| Formula | Space group | Case | Theory | Remark | Result |
|---|---|---|---|---|---|
| initially clean Ag(111) after adsorption of 27.8 O atoms per nm² | - | 0.86 nm² cell | r2SCAN+rVV10 | a rebuilt layer, which a real surface needn't reach; the slab may be too thin | number of cleaved back bonds in the supercell 89 |
| gaseous Ge(OH)(Me-amd) | - | name: (N,N'-dimethylacetamidinato)(hydroxo)germanium | binary-encounter-Bethe (BEB) theory on Hartree-Fock orbitals with an ωB97M-V threshold | this method missed its lab check | maximum total electron ionization cross section σ_max 18.8 Å² |
| wurtzite zinc oxide | P6_3mc | Mo_Zn center, charge +2, spin 1, about C3v symmetry, nucleus: O with 1 Mo at 1.91 Å and 3 Zn at 2.05 to 2.13 Å, 1.91 Å from the atom with the most spin, mean of 3 alike | DD-PBE0 on HSE06 geometries | - | isotropic ¹⁷O HFCC 0.32 MHz; anisotropic ¹⁷O hyperfine coupling constant b (A∥ = a + 2b) -5.43 MHz; ¹⁷O quadrupolar coupling constant C_Q 2.62 MHz; atomic spin population (Voronoi partitioning) 0.063 electrons |
| Al segregated to the coincidence interface between W(001) and TiN(001) | - | most stable interstitial site, one solute atom per 0.80 nm², matched at 8:9 surface cells, rotated by 45°, TiN strained by -0.2% and -0.2% | r²SCAN | not checked against measurements; an idealized interface, with no sites tried inside the TiN | dopant or impurity segregation energy, bulk W substitutional site as zero (negative if trapped) -0.85 eV |
| (100) silicon with a 2×1 dimer reconstruction and every dimer atom singly Cl-terminated | - | etch step (*Si)2(*SiCl)SiCl + ClF3(g) → (*Si)2SiClF + *SiCl(ClF2) (ClF3 breaking the Si-Si dimer bond), 1.18 nm² cell | r2SCAN+rVV10 | - | change in outward dipole moment per cell after the reaction step and removal of any gaseous product, relative to the surface before the step -0.52 e Å |
| amorphous indium gallium oxide with an atomic In:Ga ratio of 2:1 | - | In atom (bonded to 6 O; 2.22 Å from the defect) at an O vacancy (charge +2; the missing O was bonded to 4 In; nearest metals In at 2.2 Å, In at 2.3 Å, In at 2.3 Å, In at 2.5 Å and In at 3.6 Å) | r²SCAN | not checked against measurements; a learned potential made the glass; without the cell's charged background, about 0.2 eV higher per unit of positive charge; with the core hole its sign may differ | initial-state In 1s core-level binding energy shift relative to the In average in the defect-free film -0.01 eV; change in the atom's initial-state In 1s binding energy on introducing the defect 0.11 eV |
| Ir | Fm-3m | cleavage through a sheet of Ca on Ir sites in the (111) plane, 3.91 Ca per nm² or 1 per 4 primitive cells of the plane, neutral cell, cut between atomic planes 2.22 Å apart | PBEsol on rescaled r2SCAN geometries | not checked against measurements | energy per unit cross-sectional area to cleave into two relaxed surfaces 3.98 J m-2 |
| splitting of adsorbed SiCl3F into adsorbed SiCl2F and one chlorine adatom on the silicon-terminated (210) face of HfSi (axis lengths b < c < a) | - | - | r2SCAN+rVV10//rev-vdW-DF2 | the same calculation in rev-vdW-DF2 missed its lab check; the saddle is mainly another motion than the bond's breaking | activation energy from the adsorbed reactant 0.24 eV; transition-state level on the energy profile, with the gas-phase reactant as zero -0.41 eV |
| SiH3N(CH3)2 on the Ni-terminated (100) surface of δ-Ni2Si (axes b < a < c) bearing 13.4 Si atoms per nm² | - | 1.05 nm² cell | rev-vdW-DF2 | this method missed its lab check on clean surfaces; the surface itself rearranges; an adsorbed state may be short-lived; it may split as it lands; the clean surface was searched harder than the layer; it binds differently on the clean surface | change in adsorption energy relative to the clean surface (positive = weaker binding) 1.26 eV |
| bilayer CdBr2 in antiparallel alignment as it slides from the AbC AcB to the AbC BaC configuration | - | sites lettered from the bottom, anions in capitals | rev-vdW-DF2 | not checked against measurements | unit-cell parameter frozen at the single-layer value 3.980 Å; change in the electrostatic potential rise from the vacuum below to the vacuum above -6.2 mV; switchable out-of-plane polarization P_2D (half the absolute change in dipole per area) 0.028 pC/m; 2D elastic stiffness constant C11 of the monolayer 29.0 N/m; 2D elastic stiffness constant C12 of the monolayer 9.5 N/m |
| unfunctionalized RuAl(110) | - | ordered monolayer of the phosphonic acid C6H2F5O3P (R-PO(OH)2 → RPO3H* + ½ H2, R = pentafluorophenyl), 3.19 molecules per nm², 2 per cell | r2SCAN+rVV10 on rev-vdW-DF2 geometries | not checked against measurements; r2SCAN+rVV10's magnetism here may be an artefact | reaction energy per molecule relative to the uncoated surface and gas-phase molecules (negative = favorable) -2.48 eV; work function Φ of the uncoated substrate 4.82 eV |
| amorphous indium zinc oxide with an atomic In:Zn ratio of 1:3 | - | O atom (bonded to 1 In and 2 Zn; 3.09 Å from the defect) at an O vacancy holding one H (charge -1; as H on metal; the missing O was bonded to 1 In and 3 Zn; nearest metals Zn at 1.5 Å, Zn at 1.9 Å, In at 2.2 Å, Zn at 2.7 Å and Zn at 2.9 Å) | HSE06 on r2SCAN geometries | such values missed their lab check; a learned potential made the glass; it may ionize in a larger cell; metals trap two of the electrons, and in HSE06 such forms are almost never as stable as charge +1 | ¹⁷O quadrupolar coupling constant C_Q 4.77 MHz |